Simulation summary

According to GGA-PBEsol, perovskite SrTiO3 with 1 Y and 1 Ta both substituting for Ti per 8 formula units (lowest-energy configuration found, zero stress, space group P1, pseudocubic axes with a ≤ b ≤ c) (remark: not checked against measurements; the cell is polar, so this may be a frozen ferroelectric's response; omits the quantum motion that keeps real SrTiO3 non-polar; includes local shifts around the defects) has an ionic polarisation using formal charges of 23.9 μC/cm².

According to DFT-LDA, oxygen-deficient Al-doped rutile TiO2 (2 Ti-site Al and 1 O vacancy in 16 f.u.) (film orientation: (101), strain: 50% of that for lattice match to RuO2, configuration: lowest-energy found, space group: P1, axes: ideal rutile) (remark: not checked against measurements; the rutile cell can't hold a distortion that may lower it; for one orientation of the dopants; the cell is polar, so this may be a frozen ferroelectric's response; undoped rutile TiO2 comes out much too soft; includes local shifts around the defects) has an ionic polarisation using formal charges of 7.8 μC/cm².

At the DFT-LDA level, Ruddlesden-Popper Sr4Ti3O10 with 2 La for Sr and 2 Al for Ti in 2 formula units (lowest arrangement found, stress-free, space group P1, the ideal Ruddlesden-Popper cell's axes a ≤ b) (remark: not checked against measurements; functionals disagree on whether it's polar; the cell is polar, so this may be a frozen ferroelectric's response; its symmetry isn't settled; includes local shifts around the defects) shows an ionic polarisation using formal charges of 1.3 μC/cm².

At the DFT-LDA level, rutile TiO2 with 1 Mg for Ti and 2 F for O in 16 formula units (lowest arrangement found, stress-free, space group C2/m, the ideal rutile cell's axes a ≤ b) (remark: not checked against measurements; functionals disagree on whether it's polar; the soft mode is very sensitive to the pseudopotentials; undoped rutile TiO2 comes out much too soft; includes local shifts around the defects) shows an ionic polarisation using formal charges of 0.0 μC/cm².

At the DFT-LDA level, a perovskite SrTiO3/LaScO3 (111) superlattice (1 and 1 cation planes in turn, stress-free, space group Pc, pseudocubic axes a ≤ b ≤ c) (remark: not checked against measurements; the cell is polar, so this may be a frozen ferroelectric's response; omits the quantum motion that keeps real SrTiO3 non-polar) shows an ionic polarisation using formal charges of 2.6 μC/cm².

At the DFT-LDA level, perovskite SrTiO3 with 1 Hf for Ti in 4 formula units ((110) film at 0% biaxial strain, space group P1, pseudocubic axes a ≤ b) (remark: not checked against measurements; for one orientation of the dopants; the cell is polar, so this may be a frozen ferroelectric's response; omits the quantum motion that keeps real SrTiO3 non-polar; includes local shifts around the defects) shows an ionic polarisation using formal charges of 9.3 μC/cm².

According to DFT-LDA, the 8-formula-unit SrTiO3 perovskite supercell with 4 Ca substituted for Sr (one special quasirandom structure, (110) film biaxially strained by -2%, Pm phase, pseudocubic a ≤ b) (remark: not checked against measurements; the perovskite cell's tilts and polarity may come from its cation order; for one orientation of the dopants; the cell is polar, so this may be a frozen ferroelectric's response; omits the quantum motion that keeps real SrTiO3 non-polar; includes local shifts around the defects) has an ionic polarisation using formal charges of 23.4 μC/cm².

According to DFT-LDA, perovskite SrTiO3 with 1 Ga and 1 Nb both substituting for Ti per 8 formula units (lowest-energy configuration found, zero stress, space group P1, pseudocubic axes with a ≤ b ≤ c) (remark: not checked against measurements; the cell is polar, so this may be a frozen ferroelectric's response; omits the quantum motion that keeps real SrTiO3 non-polar; includes local shifts around the defects) has an ionic polarisation using formal charges of 4.0 μC/cm².

At the DFT-LDA level, the 8-formula-unit SrTiO3 perovskite supercell with 4 Ca substituted for Sr (one quasi-random cell, (001) film clamped to the lattice of SrVO3, space group Pm, pseudocubic axes a ≤ b) (remark: not checked against measurements; the perovskite cell's tilts and polarity may come from its cation order; for one orientation of the dopants; the cell is polar, so this may be a frozen ferroelectric's response; omits the quantum motion that keeps real SrTiO3 non-polar; includes local shifts around the defects) shows an ionic polarisation using formal charges of 16.4 μC/cm².

At the DFT-LDA level, oxygen-deficient B-doped rutile TiO2 (2 Ti-site B and 1 O vacancy in 8 f.u.) (most stable configuration found, cell and ions fully relaxed, P1 symmetry, ideal rutile axes (a ≤ b)) (remark: not checked against measurements; the rutile cell is probably only metastable; the cell is polar, so this may be a frozen ferroelectric's response; undoped rutile TiO2 comes out much too soft; includes local shifts around the defects) shows an ionic polarisation using formal charges of 45.6 μC/cm².

According to r2SCAN+rVV10, a rutile cell of 8 TiO2 formula units in which hafnium replaces 1 of the titanium atoms (Cm phase, epitaxially strained in the (110) plane to match MoO2, ideal rutile parent axes ordered a ≤ b) (remark: not checked against measurements; for one orientation of the dopants; the cell is polar, so this may be a frozen ferroelectric's response; undoped rutile TiO2 comes out much too soft; includes local shifts around the defects) has an ionic polarisation using formal charges of 5.9 μC/cm².

According to GGA-PBEsol, a perovskite SrTiO3 supercell of 4 formula units with 1 Ti replaced by Mg and 1 O removed (most stable of the arrangements considered, mechanically free, symmetry Pm, pseudocubic a, b, c from shortest to longest) (remark: not checked against measurements; the cell is polar, so this may be a frozen ferroelectric's response; omits the quantum motion that keeps real SrTiO3 non-polar; includes local shifts around the defects) has an ionic polarisation using formal charges of 8.7 μC/cm².

At the GGA-PBEsol level, TiO2:Mg (anatase, 1 Mg_Ti and 1 Mg_int in 16 formula units) (zero-stress geometry, most favorable configuration found, SG Pmm2, directions from the ideal anatase cell, a ≤ b) (remark: not checked against measurements; the cell is polar, so this may be a frozen ferroelectric's response; includes local shifts around the defects) shows an ionic polarisation using formal charges of 2.8 μC/cm².

At the GGA-PBEsol level, the 4-formula-unit perovskite SrTiO3 cell containing 2 N in place of O and 1 vacant O site (lowest-energy configuration found, zero stress, space group P1, pseudocubic axes with a ≤ b ≤ c) (remark: not checked against measurements; the cell is polar, so this may be a frozen ferroelectric's response; omits the quantum motion that keeps real SrTiO3 non-polar; includes local shifts around the defects) shows an ionic polarisation using formal charges of 11.2 μC/cm².

At the r2SCAN+rVV10 level, perovskite SrTiO3 with 1 C for Ti in 8 formula units (stress-free, space group P1, pseudocubic axes a ≤ b ≤ c) (remark: not checked against measurements; the cell is polar, so this may be a frozen ferroelectric's response; omits the quantum motion that keeps real SrTiO3 non-polar; includes local shifts around the defects) shows an ionic polarisation using formal charges of 32.8 μC/cm².

At the DFT-LDA level, r-TiO2 (rutile phase) ((110) film at +3% biaxial strain, space group Ima2, the ideal rutile cell's axes a ≤ b) (remark: not checked against measurements; the cell is polar, so this may be a frozen ferroelectric's response; undoped rutile TiO2 comes out much too soft) shows an ionic polarisation using formal charges of 11.1 μC/cm².

According to DFT-LDA, the 8-formula-unit perovskite BaTiO3 cell containing 1 Ti in place of Ba and 1 vacant Ba site (most stable of the arrangements considered, mechanically free, symmetry Pm, pseudocubic a, b, c from shortest to longest) (remark: not checked against measurements; the cell is polar, so this may be a frozen ferroelectric's response; includes local shifts around the defects) has an ionic polarisation using formal charges of 54.9 μC/cm².

According to r2SCAN+rVV10, the 4-formula-unit SrTiO3 perovskite supercell with 1 Zr substituted for Ti ((001) epilayer with +2% biaxial strain, sp. gr. P1, pseudocubic a ≤ b) (remark: not checked against measurements; for one orientation of the dopants; the cell is polar, so this may be a frozen ferroelectric's response; omits the quantum motion that keeps real SrTiO3 non-polar; includes local shifts around the defects) has an ionic polarisation using formal charges of 21.8 μC/cm².

According to DFT-LDA, perovskite-phase SrTiO3 ((001) film at +0.5% biaxial strain, space group Ima2, pseudocubic axes a ≤ b) (remark: not checked against measurements; the cell is polar, so this may be a frozen ferroelectric's response; its symmetry isn't settled; omits the quantum motion that keeps real SrTiO3 non-polar) has an ionic polarisation using formal charges of 8.5 μC/cm².

According to r2SCAN+rVV10, perovskite SrTiO3 with 1 Ga and 1 Ta both substituting for Ti per 4 formula units (lowest-energy configuration found, zero stress, space group P4, pseudocubic axes with a ≤ b ≤ c) (remark: not checked against measurements; functionals disagree on whether it's polar; the cell is polar, so this may be a frozen ferroelectric's response; omits the quantum motion that keeps real SrTiO3 non-polar; includes local shifts around the defects) has an ionic polarisation using formal charges of 4.4 μC/cm².

According to r2SCAN+rVV10, the 8-formula-unit BaTiO3 perovskite supercell with 2 Hf substituted for Ti (single SQS, zero stress, space group Cm, pseudocubic a ≤ b ≤ c) (remark: not checked against measurements; the cell is polar, so this may be a frozen ferroelectric's response; includes local shifts around the defects) has an ionic polarisation using formal charges of 20.2 μC/cm².

At the r2SCAN+rVV10 level, a TiO2/HfO2 superlattice (rutile phase, (110) stacking) (alternating 1 and 3 cation layers, stress-free, space group Pm, axes of the ideal rutile cell with a ≤ b) (remark: not checked against measurements; the cell is polar, so this may be a frozen ferroelectric's response; undoped rutile TiO2 comes out much too soft) shows an ionic polarisation using formal charges of 8.7 μC/cm².

According to r2SCAN+rVV10, Al-substituted perovskite CaTiO3 (1 Al_Ti + 1 H_i per 8 f.u.) (lowest-energy configuration found, zero stress, space group P1, pseudocubic axes with a ≤ b ≤ c) (remark: not checked against measurements; the cell is polar, so this may be a frozen ferroelectric's response; includes local shifts around the defects) has an ionic polarisation using formal charges of 5.3 μC/cm².

At the r2SCAN+rVV10 level, a perovskite BaTiO3 supercell of 8 formula units with 1 Ti replaced by Ca and 1 O removed (lowest-energy configuration found, zero stress, space group P1, pseudocubic axes with a ≤ b ≤ c) (remark: not checked against measurements; a lower form of the perovskite cell exists; functionals give different space groups; the cell is polar, so this may be a frozen ferroelectric's response; includes local shifts around the defects) shows an ionic polarisation using formal charges of 9.9 μC/cm².